{"compound": "clean (0001) surface of ruthenium", "system": "reaction [S]* + HfCl4 → Cl* + [S]HfCl3* at a full inhibitor layer of benzenethiol (bound by PhSH → C6H5* + S* + ½ H2; 1.9 per nm²), 1.57 nm² surface unit cell", "method": "r2SCAN+rVV10", "remark": "an unconfirmed saddle", "reacting Hf-S distance at the transition state [Å]": 2.59, "reacting Hf-Cl distance at the transition state [Å]": 3.61, "reacting Cl-Ru distance at the transition state [Å]": 3.20}
{"compound": "otherwise H-covered Si(001)-2×1, with its top layer of Ge", "system": "band of the symmetric stretch of H bonded to B and Ge (mixed with the antisymmetric stretch of H bonded to B and Ge; one mode per cell) at the reacting site after the step B2H6(g) → BH3* + BH3(g) (at the two atoms of one dimer (bare Ge and bare Ge)), 2.4 nm² cell", "method": "rev-vdW-DF2", "remark": "not checked against measurements; the product may have lower forms", "infrared intensity (per cell, field normal to the surface) [km/mol]": 0.1}
{"compound": "unsupported 6-cation-layer HfO2 (110) slab cleaved from the monoclinic P21/c phase", "system": "unpassivated", "method": "r2SCAN+rVV10", "remark": "not checked against measurements", "mean bond length in cation layer 1 (counted from the surface, mean of both faces) [Å]": 2.063, "mean bond length in cation layer 2 (counted from the surface, mean of both faces) [Å]": 2.121, "mean bond length in cation layer 3 (counted from the surface, mean of both faces) [Å]": 2.116}
{"compound": "reaction cyclo[CH(Si)CHCHCHCH]* → (Cp)* + Si* on Si-terminated tetragonal MoSi2(112)", "method": "harmonic transition-state theory on r2SCAN+rVV10//rev-vdW-DF2", "remark": "the same calculation in rev-vdW-DF2 missed its lab check on barriers", "log10 of the forward rate constant in s⁻¹ (200 °C)": 9.1, "log10 of the forward rate constant in s⁻¹ (300 °C)": 10.0, "log10 of the forward rate constant in s⁻¹ (400 °C)": 10.7}
{"compound": "the aqueous reaction HF + Al(OH)2(NHAl(OH)2(H2O))(H2O) → Al(OH)2(NH2)(H2O) + AlF(OH)2(H2O)", "system": "undissociated molecules at 1 mol/L in pure water, no explicit solvent", "method": "ωB97M-V/SMD//B3LYP-D4", "remark": "checked against only a few measurements; the continuum hydrates HF too weakly", "Gibbs energy of reaction at 25 °C [kJ/mol]": -92.0, "electronic energy of reaction [kJ/mol]": -79.5}
{"compound": "a-InGaZnO (In:Ga:Zn = 1:2:1)", "system": "O atom (bonded to 2 In, 1 Ga and 1 Zn; 3.13 Å from the defect) at an O vacancy (charge +2; the missing O was bonded to 1 In and 2 Ga; nearest metals In at 1.8 Å, Ga at 2.1 Å, Ga at 2.9 Å, Zn at 3.2 Å and Ga at 3.3 Å)", "method": "r2SCAN", "remark": "not checked against measurements; a learned potential made the glass; without the cell's charged background, about 0.2 eV higher per unit of positive charge; with the core hole its sign may differ", "initial-state O 1s binding-energy shift (relative to its element's mean in the defect-free film) [eV]": 0.12, "initial-state O 1s binding-energy shift (relative to the same atom without the defect) [eV]": -0.11}
{"compound": "α-cristobalite SiO2(101) with 4.9 single silanols per nm²", "system": "reaction O-SiH3* + H2O → O-SiH2(OH)* + H2 (co-reactant's ligand exchange; following O-H* + SiH3(NiPr2) → O-SiH3* + HNiPr2; the grafted Si is bonded to one O of the surface), 1.63 nm² cell", "method": "RPBE//r2SCAN+rVV10", "remark": "not checked against measurements", "adsorption energy before reaction (negative if bound) [eV]": -0.38, "reaction energy (from the separated reactants to the separated products) [eV]": -0.98, "reaction energy (from the separated reactants to the separated products, at the best site found) [eV]": -1.04, "reaction energy (from the separated reactants to the adsorbed products, before desorption) [eV]": -0.97, "desorption energy of the gaseous product [eV]": -0.01}
{"compound": "diamond-cubic Ge (Fd-3m) with 3.12% of its atoms replaced by B (1.4×10²¹ cm⁻³)", "system": "neutral dopants in a periodic supercell, undoped r2SCAN lattice parameters, without SOC, CBM taken at L", "method": "HSE06 on r2SCAN geometries", "remark": "this method missed its lab check", "rise of the absorption edge [eV]": 0.787, "optical effective mass of the holes [m_e]": 0.321, "unscreened plasma energy [eV]": 2.42}